With LAK on r²SCAN geometries, we obtain for an In atom (bonded to 5 O; to 4 O without the defect; 3.70 Å from the defect) at an O vacancy (charge 0; the missing O was bonded to 2 In and 1 Zn; nearest metals In at 1.7 Å, In at 1.9 Å, Zn at 2.0 Å, Zn at 2.9 Å and Ga at 3.6 Å) in amorphous oxide with a metal composition of In:Ga:Zn = 2:1:2 (remark: such values missed their lab check, which had only other elements; a learned potential made the glass) a ¹¹⁵In nuclear quadrupole coupling constant (C_Q) of 227 MHz.

Calculations on an isolated Ir adatom at the A-type step (square microfacet) of Pt(111) with transition-state theory on r²SCAN+rVV10 with PBEsol's prefactor (remark: this method missed its lab check on barriers; functionals disagree on its spin; the slab's magnetism may be an artefact) yield a hopping rate per path for step descent at 25 °C of 5300 s⁻¹, a hopping rate per path for step descent at 100 °C of 290000 s⁻¹, a hopping rate per path for step descent at 250 °C of 2.8e+07 s⁻¹ and a hopping rate per path for step descent at 400 °C of 3.5e+08 s⁻¹.

With hybrid DFT (HSE06), we obtain for interstitial H near the interface of HfSiO4 on Si(001) (0.6 Å into the Si from interface 1, the upper (001) face of Si against HfSiO4, bonded to 1 O at charge +1, bonded to 2 Hf at charge -1) (remark: one site in one model; this method missed its lab check) a 29Si isotropic hyperfine interaction at the main spin-bearing atom, charge state 0 of -203.6 MHz.

Calculations on the reaction Cu(iPr-amd)* → Cu* + iPr-amd* on Al-terminated θ-CuAl2(001) precovered with 2.7 CH3CH(CH2)CH3 per nm² (1.83 nm² cell, iPr-amd: N,N'-diisopropylacetamidinate) with optB88-vdW//rev-vdW-DF2 (remark: the same calculation in rev-vdW-DF2 missed its lab check on clean surfaces' barriers; the surface itself rearranges; the layer rearranges into a lower form than its reference; counts from the reactant's rearranged layer; the search may have missed a lower arrangement of the layer) yield a reaction barrier measured from the adsorbed reactant of 0.72 eV.